DFT results

According to PET-MAD-S 1.6 (machine-learned potential), Zr3Si3N8 (space group R3) has a bulk elastic modulus of 167 GPa.